formula, space group, system, functional, result
CaZnSi3O8, P-1, "neutral Zn vacancy, Zn-rich", r2SCAN, formation enthalpy 7.4 eV
In₄Sb₃Se, I4̄2m, "(001) surface plane, terminated by half a plane of In, with SbSe beneath and, on the other side, terminated by half a plane of In, with 2 Sb beneath", r2SCAN+rVV10, mean surface excess energy per unit area 0.51 J m⁻²; directionally averaged mean tensile surface stress f 1.1 N/m
sillimanite (Al₂SiO₅), -, "Ti-on-Al substitution, Wyckoff 4c, x = 0.15, y = 0.25, z = 0.36", r2SCAN with HSE06 band edges, (+1/0) defect level above the top of the valence band 4.43 eV; (+1/0) defect level below the bottom of the conduction band 2.64 eV
half-Heusler ZrPtSn, -, "(111) surface plane, Zr-terminated, with Pt beneath, from the bulk band edges", HSE06, conduction band minimum below the vacuum level 2.4 eV